Task: estimate the DD-PBE0 result for self-trapped holes (a peroxide at charge +2) in amorphous In-Ga-Zn oxide (In:Ga:Zn = 5:1:3) (mean over sites at the top of the valence band, Fermi level at the conduction band minimum, against the perfect film) (remark: a learned potential made the glass; not checked against measurements, and a related check on crystals missed).
Answer: formation energy (charge +2) 3.17 eV

Task: estimate the r²SCAN result for the Vac_N–H_i center in wurtzite AlN [No. 186] (charge state -2) (remark: such values missed their lab check).
Answer: initial-state N 1s binding-energy shift from the perfect crystal (one atom 3.8 Å from the defect's centre) -0.72 eV and initial-state N 1s binding-energy shift from the perfect crystal (one atom 3.9 Å from the defect's centre) -0.76 eV

Task: estimate the rev-vdW-DF2 result for the reaction Pt(CH3)2(cod)(g) + 1/2 Si2H6(g) → PtSi(s) + 5 C2H2(g) + 11/2 H2(g) (cod: 1,5-cyclooctadiene) (remark: this method missed its lab check, putting depositions too far uphill).
Answer: electronic reaction energy 11.04 eV, reaction free energy with each gas at 1 bar (200 °C) 3.51 eV, reaction free energy with each gas at 1 bar (300 °C) 2.22 eV and reaction free energy with each gas at 1 bar (400 °C) 0.91 eV

Q: What does r2SCAN+rVV10 give for the reaction N-H* + MoO2Cl2 → N-MoO2Cl* + HCl at a full inhibitor layer of benzenethiol (bound by PhSH + NH2* → C6H5S* + NH3; 3.4 per nm²) on NH2/NH-terminated amorphous Si3N4 (4.3 NH2/nm², 4.3 NH/nm²) (1.16 nm² supercell) (remark: one patch of a glass that a learned potential made; the slab has a lower form)?
A: The reacting Mo-N distance at the transition state is 2.03 Å, the reacting N-H distance at the transition state is 1.46 Å, the reacting Mo-Cl distance at the transition state is 2.89 Å and the reacting H-Cl distance at the transition state is 1.46 Å.

Q: What does a collision-limit estimate on ωB97M-V//PBE0-D3(BJ) give for the gas-phase reaction ZnMe(OPh) → ZnMe + OPh (remark: not checked against measurements)?
A: The log10 of an upper bound on the high-pressure rate constant in s⁻¹ (200 °C) is -16.1, the log10 of an upper bound on the high-pressure rate constant in s⁻¹ (300 °C) is -10.1 and the log10 of an upper bound on the high-pressure rate constant in s⁻¹ (400 °C) is -5.9.

Task: estimate the r2SCAN+rVV10 result for an Al atom (bonded to O and 2 C, and to O of the surface) of intact adsorbed AlMe2(OiPr) on amorphous InGaZnO4 with a surface OH density of 6.9 nm⁻² (areal coverage of 0.86 per square nanometer) (remark: one small patch, and a learned potential made the glass; the surface is metastable, as it has a lower form; a bond of the surface opens).
Answer: bond length Al-O 1.85 Å, shortest bond length Al-C 1.97 Å, longest bond length Al-C 1.99 Å, bond length Al-O (to the surface) 1.78 Å and height above the adsorbate-free surface's top heavy atom 1.2 Å

Task: estimate the LAK on r2SCAN geometries result for an O atom (bonded to 1 In and 2 Ga; 3.16 Å from the defect) at an O vacancy holding two H (charge 0; as two H on metals; the missing O was bonded to 2 In and 2 Ga; nearest metals Ga at 1.7 Å, Ga at 2.2 Å, In at 2.4 Å, In at 2.4 Å and Zn at 3.6 Å) in amorphous In-Ga-Zn oxide (In:Ga:Zn = 4:2:3) (remark: such values missed their lab check; a learned potential made the glass).
Answer: quadrupole coupling C_Q of ¹⁷O 5.64 MHz

Q: What does r2SCAN (VASP) give for Hf on Au's site at the intrinsic stacking fault on (111) in Au [Fm-3m] (remark: this method missed its lab check)?
A: The change in the fault energy per 1% of sites (estimated for a dilute random solution) is 2.6 mJ/m².